First-principles data

With r2SCAN+rVV10, we obtain for the etch step (*O)3SiF + Cl2(g) → (*O)2SiClF + *OCl (Cl2 breaking the Si-O back bond) on α-quartz SiO₂(101̄0) with 7.6 vicinal silanols per nm² (1.31 nm² cell) (remark: the reference surface relaxed to a lower form) a position of the slab's highest filled level prior to reaction, with the vacuum level set to zero of -8.17 eV, a lowest unoccupied level of the slab relative to the vacuum level before reaction of -1.96 eV and a change in surface-normal dipole per cell at the TS vs. the pre-reaction surface (outward positive) of 0.09 e Å.